MACE-MPA-0 (machine-learned potential) run on CaSc2SnO6 in R3 finished: elastic stiffness constant C44 = 68.17 GPa, Voigt-Reuss-Hill Poisson ratio ν_VRH = 0.296, polycrystalline P-wave velocity = 7.299 km s⁻¹, shear sound speed (polycrystalline) = 3.930 km s⁻¹, elastic-constant Debye temperature TD = 557.5 K
HISS run on F6ScTl in R-3, #148, at 15 GPa finished: cell volume per atom = 11.9 A^3/atom
MACE-MPA-0 (machine-learned potential) run on Co2VZr3 in Fmm2, #42 finished: enthalpy of formation = -0.16 eV/atom
MEAM (force field) run on D022 Ni3V, -0.75% isotropic strain within the (001) plane finished: lowest zone-centre optic mode frequency (negative when imaginary) = 97.37 1/cm
DFT (r2SCAN) run on Nb2O5 in C2/m, +3% uniaxial strain along [001] finished: a = 8.435 angstrom, lattice constant b = 6.726 angstrom, density ρ = 3.561 g/cm3, avg. NN distance rNN = 1.853 angstrom, d_min(Nb–first shell) = 1.816 angstrom, maximum distance from Nb to its first-shell neighbors = 2.133 angstrom [experiment: unstrained Nb2O5 (phase not stated): density = 4.6 g/cm³ (given as specific gravity)]
DFT (r2SCAN) run on kesterite Cu2Se4SnZn in I-4, #82, -0.5% isotropic strain within the (100) plane (remark: doubtful: the gap is so narrow that the bands may be crossed or inverted) finished: theoretical minimum direct band gap = 0.077 eV [experiment: unstrained Cu2Se4SnZn (I-4): band gap = 1.0 eV (direct)]
DFT (r2SCAN) run on NbTa10V in C2/m, #12 finished: lowest zone-centre optic mode frequency (negative when imaginary) = 78.89 1/cm
DFT (PBEsol) run on B1 InN, shear strain of +4.5% between the [110] and [001] directions finished: DOS near EF (about ±0.2 eV) = 0.018 states/eV per atom, energy relative to the unstrained structure = 9.860 meV/atom, stress in shear = 5.620 GPa